Computed values

(10-10) α-quartz SiO2 bearing 7.6 vicinal OH groups per nm², etch step (*O)3SiF + Cl2(g) → (*O)2SiClF + *OCl (Cl2 breaking the Si-O back bond), in-plane cell area of 1.31 nm²
functional: rev-vdW-DF2//r2SCAN+rVV10
remark: r2SCAN+rVV10 missed its lab check on barriers; a lower path may exist; the reference surface relaxed to a lower form
activation energy E_a with respect to the adsorbed reactant state: 3.60 eV
saddle-point energy relative to the separated-reactant asymptote: 3.27 eV
backward barrier: 0.88 eV
effective barrier (largest energy rise from an earlier to a later state along the pathway): 3.60 eV